Computed values

Crystal & Symmetry & System & Theory & Remark & Result \\
\hline
amorphous In-Ga-Zn-O (In:Ga:Zn = 1:1:4) & - & O atom (bonded to 1 In, 1 Ga and 2 Zn at 1.84 to 2.41 Å), defect-free, melt-quenched sample 3 & HSE06 on r²SCAN geometries & such values missed their lab check; a learned potential made the glass & ¹⁷O quadrupole coupling C_Q (eQV_zz/h) 1.61 MHz \\
aqueous oxidation of the Si-H bond of Si(AsH2)(SiH3)(OH)-H (a cluster model of silicon with arsenic) by H2O2 & - & 3 extra explicit H2O, [etchant] = 1 M, multistep oxidation pathway & PBE0-D3(BJ)/SMD//B3LYP-D4 & this method missed its lab check; in ωB97M-V/SMD it lies below a neighboring minimum, so is no barrier from that side & Gibbs free energy of the first transition state (Si-O bond formation and H transfer) relative to the separated reactants at 25 °C 64.1 kJ mol⁻¹ \\
gaseous [LuH3]2 & - & - & PBE0-D3(BJ) & - & r_min(Lu–H), centre to ligand 1.951 Å; longest Lu–H coordination distance at the Lu center 2.087 Å; intrinsic atomic orbital (IAO) charge of the central Lu atom 0.94 e; Bader charge of the central Lu atom 1.90 e; d(M···M), M = central atom 2.674 Å \\
gaseous ZnCl2(thf) & - & name: dichloro(tetrahydrofuran)zinc & binary-encounter-Bethe (BEB) theory on Hartree-Fock orbitals with an ωB97M-V threshold & not checked against measurements & k_ion (Maxwellian electrons, kBT = 2 eV) 3.2e-16 m³/s; k_ion (Maxwellian electrons, kBT = 3 eV) 3.1e-15 m³/s; k_ion (Maxwellian electrons, kBT = 5 eV) 2.2e-14 m³/s; k_ion (Maxwellian electrons, kBT = 10 eV) 1.2e-13 m³/s \\
porous organosilicate glass (SiCOH) with a CH3:Si ratio of 2:3 (Si27C18O45H54 model) & - & one Xe atom, energetically preferred site in one glass model, centered 3.34 Å from the nearest atom of the unperturbed network, closest approach Xe–H at 3.38 Å & r²SCAN+rVV10 & not checked against measurements; the glass is a bond-switching model & solution energy (relative to the free gas, negative if bound) -0.32 eV; ΔZPE of dissolution 0.00 eV \\
La- and F-doped o-HfO2 (Pca2₁), La on 6.25% of cation sites and F on 3.12% of anion sites & - & stress-free, single Hf30La2O62F2 special quasirandom structure, collective polarization reversal through the Pbcm intermediate with oxygen crossing the cation planes & DFT (LDA) & the same calculation in r2SCAN+rVV10 missed its lab check; real films switch at far lower fields & intrinsic coercive field from the maximum slope of the switching path, forward 19.2 MV/cm; backward intrinsic coercive field (maximum-slope estimate from the switching path) 18.2 MV/cm \\
wurtzite gallium mononitride & P6_3mc, hexagonal & Ni interstitial (Ni_i), q = +2, S = 2/2, without phonon–carrier scattering, n_def = 1×10²⁰ cm⁻³ & r²SCAN + T-matrix and Boltzmann transport & this method missed its lab check on dopants that give free carriers; the defect's scattering is probably a little low; leaves out scattering by the defect's spin or reorientation & mean inverse phonon lifetime at 1 THz from defect-induced force-constant changes alone 0.027 ns⁻¹; mean inverse phonon lifetime at 1.5 THz from defect-induced force-constant changes alone 0.17 ns⁻¹; mean inverse phonon lifetime at 2 THz from defect-induced force-constant changes alone 0.71 ns⁻¹; mean inverse phonon lifetime at 3 THz from defect-induced force-constant changes alone 9.1 ns⁻¹; mean inverse phonon lifetime at 4 THz from defect-induced force-constant changes alone 110 ns⁻¹; mean inverse phonon lifetime at 6 THz from defect-induced force-constant changes alone 95 ns⁻¹ \\
bare Mo(110) versus amorphous Si3N4 with 4.3 NH2 and 4.3 NH per nm² & - & initial uptake of tricarbonyl(cycloheptatriene)molybdenum after the inhibitor 3-hexyne (100 Pa; a full layer wherever it stays), precursor at 10 Pa & transition-state theory on rev-vdW-DF2//r²SCAN+rVV10 (no better than guessing on published processes) & this method missed its lab check on sticking probabilities; first steps on ideal surfaces, not a film's selectivity; one patch of a glass that a learned potential made; the slab has a lower form; this approach missed its lab check on selectivity; uptake on Mo(110) is rough & log10 of the uptake selectivity for Mo(110) over Si3N4 (ratio of rates) at 150 °C -14.4; log10 of the uptake selectivity for Mo(110) over Si3N4 (ratio of rates) at 250 °C -12.2; log10 of the uptake selectivity for Mo(110) over Si3N4 (ratio of rates) at 350 °C -10.6 \\
clean (-111) face of ZrO2 in the monoclinic phase & - & surface Zr atom (bonded to 6 O, and to O of the adsorbate; 1.4 Å below the adsorbate-free surface's top heavy atom; one of 3 alike) beside intact adsorbed Mo(CO)6, surface coverage 0.75 nm⁻² & PBEsol ΔSCF on r²SCAN+rVV10 geometries & its lab check passed, but had no case like this; its calibration, in a metal, may not carry over; less sure, as electrons probably drifted into a level that the hole pulls down; less sure for a transition metal in a compound & Zr 3d5/2 XPS binding energy referred to the vacuum level of the surface before adsorption and calibrated to a single measured peak 186.43 eV \\
gaseous TiCp(OMe)3 & - & name: (cyclopentadienyl)trimethoxotitanium & ωB97X-D3(BJ) & - & smallest O–Ti–O valence angle 101 °; maximum O–Ti–O valence angle 106 ° \\
cristobalite-like germanium(IV) selenide & I-42d, tetragonal & Y dopant on a Ge site (YGe) & DD-RSH-CAM & - & Y–Se nearest-neighbour bond length for charge +1 2.69 Å; Y displacement from the ideal lattice site, charge state +1 1.89 Å; Y–Se nearest-neighbour bond length for charge -1 2.70 Å; Y displacement from the ideal lattice site, charge state -1 0.03 Å \\
the gas-phase reaction Ag(EtCp) → Ag + EtCp & - & - & ωB97M-V//PBE0-D3(BJ) & not checked against measurements & bond dissociation energy at 298 K (as an enthalpy) 139.4 kJ mol⁻¹; reaction Gibbs energy, ΔrG, at T = 298 K and p = 1 bar 103 kJ mol⁻¹; reaction Gibbs energy, ΔrG, at T = 500 K and p = 1 bar 77 kJ mol⁻¹; reaction Gibbs energy, ΔrG, at T = 700 K and p = 1 bar 50 kJ mol⁻¹ \\